DFT results

Calculations on the reaction Si-H + HBr → Si-Br + H2 of one molecule with one Si-H bond in a-Si:H (10% H, H12Si108 cell) (at one representative 1.5 Å bond, attacked Si with bond lengths Si–H 1.50 Å and Si–Si 2.33, 2.35 and 2.48 Å, leaving H bonded to 1 Si) with r2SCAN+rVV10 (remark: this method missed its lab check on reaction energies; a learned potential made the glass; some cells of the glass have a lower form) yield a ΔrG at 25 °C and gas partial pressures of 1 bar each, with the by-product released as a gas of -0.26 eV, a ΔrG at 400 °C and gas partial pressures of 1 bar each, with the by-product released as a gas of -0.15 eV and a ΔrG at 900 °C and gas partial pressures of 1 bar each, with the by-product released as a gas of -0.04 eV.

Calculations on the reaction Si-O + HBr → Si-Br + H-O of one molecule with one Si-O bond in amorphous SiO2 of ordinary density, built by bond switching (at one 1.63 Å bond picked for a low product, with the attacked Si bonded to 4 O, and the leaving O to 2 Si at an angle of 133° to the bond) with r2SCAN+rVV10 (remark: this method missed its lab check on reaction energies; the glass is a bond-switching model) yield a Gibbs free energy of reaction at 25 °C with each gas at 1 bar of 0.45 eV, a Gibbs free energy of reaction at 400 °C with each gas at 1 bar of 1.00 eV and a Gibbs free energy of reaction at 900 °C with each gas at 1 bar of 1.69 eV.